First-principles data

RuTi in Pm-3m, on the lattice of RuAl / r2SCAN meta-GGA / electron-phonon coupling constant λ: 0.131 / electronic mean free path ℓ at 300 K: 40.86 nm
ordered Hf0.5Ti0.25Zr0.25N in I-4m2, tetragonal / PET-MAD-S 1.6 (machine-learned potential) / elastic stiffness coefficient c44: 96.17 GPa / VRH Poisson's ratio: 0.251 / polycrystalline P-wave velocity: 6.326 km/s / speed of sound (shear waves, polycrystal): 3.646 km/s / Debye temperature (elastic): 536.7 K